Calculated properties

manganese germanide MnGe [P213], (001) surface, 9.4 Å film / DFT-LDA / density of states within about 0.2 eV of the Fermi energy: 0.802 states/eV per atom / spin polarization around the Fermi energy: -5.61 % / maximum site-projected spin moment: 2.715 μB
silver antimonide Ag3Sb [Pmmn] / PW91 / density of states within about 0.2 eV of the Fermi energy: 0.223 states/eV per atom
HfTiN2 [P4/mmm], (110) surface, 8.8 Å film / DFT (PBEsol) / density of states within about 0.2 eV of the Fermi energy: 0.457 states/eV per atom
SnCu intermetallic, film, in (10-10) orientation,, about 7 Å thick, with Au for the outermost Sn / DFT (PBE) / density of states within about 0.2 eV of the Fermi energy: 0.454 states/eV per atom
rhombohedral Sb [R-3m] / DFT (PBE) (remark: doubtful) / density of states within about 0.2 eV of the Fermi energy: 0.086 states/eV per atom
molybdenum carbide MoC [P63/mmc], (10-10) surface, 7.5 Å film / DFT (PBEsol) / density of states within about 0.2 eV of the Fermi energy: 0.395 states/eV per atom
beta-brass (CuZn) [Pm-3m], (110) surface, 8.2 Å film / PBE+D3 / density of states within about 0.2 eV of the Fermi energy: 0.296 states/eV per atom
Al2NP(10-10) surface [R-3m], 5.4 Å film / DFT (PBEsol) / density of states within about 0.2 eV of the Fermi energy: 0.244 states/eV per atom
tungsten aluminum arsenide WAlAs [I4mm], (110) surface, 9.3 Å film / DFT (PBEsol) / density of states within about 0.2 eV of the Fermi energy: 0.617 states/eV per atom
HfZrCN(11-20) surface [R3m], 9.7 Å film / DFT (PBEsol) / density of states within about 0.2 eV of the Fermi energy: 0.379 states/eV per atom
Nb5V2 intermetallic [C2/m] / r2SCAN meta-GGA / density of states within about 0.2 eV of the Fermi energy: 1.455 states/eV per atom
ordered TiSe0.5S0.5(100) surface [Imm2], 4.9 Å film / rev-vdW-DF2 / density of states within about 0.2 eV of the Fermi energy: 0.862 states/eV per atom